Calculated properties

crystal	symmetry	system	functional	remark	result
copper in place of an tungsten atom in amorphous Ta40W35Si25	-	site average	r2SCAN	not checked against measurements; a learned potential made the glass; only 1 site gave a value; sites were chosen for an easy hop of the host's atom	binding energy to a neighboring W vacancy (positive = attractive) 0.31 eV; hopping barrier to a neighbouring vacant W site 2.11 eV; Q − Q_self for the vacancy hop, with W as the self-diffusing atom (barrier difference less binding) -0.97 eV
amorphous form of InGaZnO4	-	Zn atom (bonded to 4 O and 1 H; to 4 O without the defect; 1.82 Å from the defect) at interstitial H (charge -1; as H on metal; nearest metals Zn at 1.7 Å, Zn at 1.8 Å, Ga at 3.0 Å, Ga at 3.0 Å and Zn at 3.2 Å)	r2SCAN	such values missed their lab check; a learned potential made the glass; usually not the lowest form at this charge	zinc-67 quadrupolar coupling C_Q 13.1 MHz; η_Q 0.49
ZrCl2(NSi2H6) + Cl channel of gas-phase ZrCl3(NSi2H6) dissociation	-	-	PBE0-D3(BJ)//ωB97X-D3(BJ)	not checked against measurements	dissociation energy at 0 K 4.95 eV
boron nitride	F-43m	substitutional zinc impurity at the boron site, charge -1, atom: B with 4 N at 1.50 to 1.59 Å, 2.6 Å from the defect	PBEsol ΔSCF on r²SCAN geometries	such values missed their lab check, which had only other elements	B 1s core-level shift relative to the perfect crystal -0.75 eV
amorphous In-Ga-Zn oxide (In:Ga:Zn = 1:2:1)	-	nearest metal to an H on metal at interstitial H (charge -1)	LAK on r²SCAN geometries	such values missed their lab check; a learned potential made the glass; most sites include a lasting rearrangement of the glass; most sites probably have a lower form	mean absolute ⁶⁷Zn quadrupolar coupling constant C_Q over 8 sites where that atom is Zn 23.9 MHz; smallest absolute ⁶⁷Zn quadrupole coupling constant C_Q among 8 sites occupied by Zn 13.1 MHz; ⁶⁷Zn C_Q magnitude (max of 8 Zn sites) 36.8 MHz; variability (1 SD) in the magnitude of the ⁶⁷Zn QCC (C_Q) across 8 Zn-occupied sites 7.7 MHz; mean absolute ⁷¹Ga quadrupolar coupling constant C_Q over 5 sites where that atom is Ga 20.7 MHz; ⁷¹Ga nuclear quadrupole coupling constant C_Q (smallest absolute value, 5 sites with Ga in that position) 9.6 MHz
the reaction SiHF3* → SiHF2* + F* on Ir(111)	-	-	optB88-vdW//rev-vdW-DF2	the same calculation in rev-vdW-DF2 missed its lab check; it probably has a faster way to split	forward barrier E_a,fwd, referenced to the adsorbed reactant 1.03 eV; transition-state level on the energy profile, with the gas-phase reactant as zero 0.74 eV
otherwise H-covered Si(001)-2×1	-	reaction SnH4(g) → SnH3* + H* (dissociative adsorption) at the two atoms of one dimer (bare Ge and bare Ge), 2.36 nm² cell	ωB97M-V//r²SCAN+rVV10 with a CCSD(T) cluster correction	r2SCAN+rVV10 missed its lab check on barriers	activation energy with respect to the adsorbed reactant 0.18 eV; energy of the transition state above the separated reactants -0.32 eV; ΔE‡_rev 1.99 eV
beta-silicon nitride	P6_3/m	substitutional antimony impurity at the silicon site, total spin moment of 1 μB in the 0 charge state and 0 μB in the -1 charge state, with a metastable structure in the -1 charge state	r2SCAN	one charge is never the lowest (negative U); such values missed their lab check	emission linewidth at 0 K for electron capture by the 0 charge state 0.52 eV; luminescence band width at 0 K for capture of a hole by the defect with charge -1 0.55 eV
ferroelectric LN	R3c	substitutional cerium impurity at the lithium site, μ_i = μ_i(pure element) for every species	rev-vdW-DF2 with HSE06 band edges	not checked against measurements	E_form (E_F at midgap) -4.34 eV; ground-state defect charge for E_F − E_V = E_g/2 3 e
In-Ga-Zn oxide (amorphous, 1:3:6 metal atomic ratio)	-	O atom (bonded to 1 Ga and 3 Zn; to 1 Ga and 2 Zn without the defect; 2.55 Å from the defect) at interstitial H (charge -1; as H on metal; nearest metals Zn at 1.7 Å, Zn at 1.7 Å, Zn at 2.9 Å, Ga at 3.0 Å and Zn at 3.3 Å)	HSE06 on r²SCAN geometries	such values missed their lab check; a learned potential made the glass; usually not the lowest form at this charge; includes a lasting rearrangement of the glass; the sign means little, as η is near 1	C_Q(¹⁷O) 2.50 MHz
O2 on the Ge(100)-(2×1):Cl surface, one Cl on every dimer atom	-	0.78 intact molecules per nm²	r²SCAN+rVV10	distant slab atoms move, so it may depend on the cell's size; at best metastable, as a reacted form is lower in r2SCAN+rVV10; a bond of the surface opens	surface deformation energy 1.47 eV; adsorbate contribution to the deformation energy 2.17 eV; ΔE_int of the deformed adsorbate and slab -3.96 eV; nonlocal vdW term of the adsorption energy -0.23 eV; adsorption ΔZPE 0.04 eV; highest harmonic vibrational frequency of the adsorbate 850 cm-1
dimerized Si(100)-(2×1) with one terminal Si-H bond per dimer atom	-	etch step (*Si)2(*SiH)CH + HCl(g) → (*Si)(*SiH)CH2 + *SiCl (HCl breaking the C-Si back bond; C in place of the reacting Si atom), simulation cell of 1.18 nm²	rev-vdW-DF2//r²SCAN+rVV10	r2SCAN+rVV10 missed its lab check on barriers	reaction barrier measured from the adsorbed initial state 1.22 eV; ΔE_TS vs. isolated reactants 0.98 eV; backward activation energy E_a,b 1.27 eV; effective barrier (largest energy rise from an earlier to a later state along the pathway) 1.22 eV
rock salt AlN with Zn on 25% of the cation sites and Zr on 25% of the cation sites	-	stress-free, one quasi-random Al24Zn12Zr12N48 cell	HSE06 on r²SCAN+rVV10 geometries	this method missed its lab check	computed energy band gap (counting any defect levels) 2.41 eV
Ti substituting for one Ta atom at a depth of 4.0 Å in Al-terminated Al3Ta(110)	-	-	rev-vdW-DF2	this method missed its lab check on pure metals	substitution energy of Ti for Ta relative to bulk Ti and bulk Ta -0.34 eV
amorphous indium-zinc oxide (2:1 In:Zn)	-	In atom (bonded to 5 O at 2.10 to 2.18 Å), defect-free quenched configuration #2	r²SCAN with semicore states	such values missed their lab check, which had only other elements; a learned potential made the glass	¹¹⁵In quadrupolar coupling constant C_Q -118 MHz
reaction cyclo[C(CCH)CCHCHCHCH]* → cyclo[C(C)CCHCHCHCH]* + CH* on Mo(110) precovered with 10.7 O per nm²	-	in-plane cell area 1.12 nm²	RPBE//rev-vdW-DF2	not checked against measurements; the layer rearranges into a higher form than its reference, and a lower one may exist; the layer has a lower arrangement that the search missed	reaction energy E_rxn, non-interacting separate adsorbates 0.17 eV
interstitial Sb in a-SiCN:H with 39 at.% H	-	-1 charge state, Fermi level at the middle of the gap, averaged over supercells using the most stable site in each	r2SCAN	not checked against measurements; the glass is a bond-switching model	formation energy with μ_Sb = E(bulk Sb) 1.53 eV; solution energy (atomic Sb reference) -1.01 eV
gaseous MoCl5(OMe2)	-	name: pentachloro(dimethyl ether)molybdenum	ωB97M-V without VV10//ωB97X-D3(BJ)	not checked against measurements	mean electronic polarisability at zero frequency 23.3 Å³
In-Ga-Zn oxide (amorphous, 3:1:2 metal atomic ratio)	-	O atom (bonded to 2 In and 2 Zn; 2.51 Å from the defect) at an O vacancy holding one H (charge -1; as H on metal; the missing O was bonded to 3 In and 1 Zn; nearest metals Zn at 1.7 Å, In at 2.1 Å, In at 2.4 Å, In at 2.5 Å and In at 3.5 Å)	LAK on r²SCAN geometries	such values missed their lab check; a learned potential made the glass; it may ionize in a larger cell; metals trap two of the electrons, and in HSE06 such forms are almost never as stable as charge +1	C_Q(¹⁷O) -1.64 MHz
rhombohedral LAO	-	substitutional arsenic impurity at the aluminum site	HSE06	r2SCAN misplaces the host's 4f levels; the host's gap may be too narrow	trap level E_t − E_v (+2/0) 3.79 eV; trap depth E_c − E_t (+2/0) 1.63 eV
ruthenium in place of an tantalum atom in amorphous Ru50Ta50	-	site average	r2SCAN	this method missed its lab check; a learned potential made the glass; only 1 site gave a value; sites were chosen for an easy hop of the host's atom	Q − Q_self for the vacancy hop, with Ta as the self-diffusing atom (barrier difference less binding) 0.28 eV
inward O diffusion step at the CoSi(100) surface terminated by Co and Si	-	1.3 oxygen atoms nm⁻², surface to subsurface (depth ≤ 2.15 Å), most stable site in each region	r²SCAN+rVV10 on rescaled rev-vdW-DF2 geometries	not checked against measurements; the slab may have a lower magnetic state	E_a (overall, without ZPE) 3.32 eV
gas-phase electron-impact dissociative ionization e + CH2FBr → CH2Br⁺ + F + 2e	-	-	CCSD(T)//ωB97X-D3(BJ)	-	minimum energy thermochemically required for the reaction at 0 K 13.20 eV
SiMe3(OMe) adsorbed on W(110), with half a layer of O in threefold hollows (2×1)	-	coverage 0.88 per nm², intact	r²SCAN+rVV10	at best metastable, as a reacted form is lower in r2SCAN+rVV10	surface deformation energy 0.13 eV; adsorbate contribution to the deformation energy 0.25 eV; ΔE_int of the deformed adsorbate and slab -1.23 eV; nonlocal vdW term of the adsorption energy -0.60 eV